Simulation summary

Formula  Symmetry  Case  Theory  Largest long-lived d-shell local moment in the paramagnetic state [μB]  Largest unscreened (instantaneous) d-shell local moment [μB]  Quasi-particle mass in units of the bare band mass
V3Al2C2N3  R3m, no. 160  (10-10) biaxial strain, ε = -3%  PBEsol+DMFT  0.544  1.834  1.439